{"formula": "CoNiRu", "sg": "P3m1", "xc": "r2SCAN meta-GGA", "electronic density of states near the Fermi level (within about 0.2 eV) [states/eV per atom]": 1.093, "avg. Fermi velocity vF [10⁵ m/s]": 3.432, "spin polarisation near the Fermi level [%]": -13.09, "maximum site-projected spin moment [μ_B]": 1.893}